Computed values

| formula | space group | case | functional | remark | result |
|---|---|---|---|---|---|
| CoPt (11-20) surface | R-3m | thickness t = 5.3 Å | DFT (LDA) | - | mean distance to the nearest neighbour 2.444 Å; distance between the film's outermost nuclei 3.918 Å; shortest distance between two atoms 2.395 Å |
| BrMoTe$_{4}$ | P-1 | ultrathin sheet, 2 monolayers | DFT (LDA) | doubtful | hole mass (harmonic mean over directions) 0.583 m_e |